First-principles data

r2SCAN+rVV10 predicts that Sb3AsO6 (space group P21) has a theoretical VBM–CBM gap of 2.59 eV.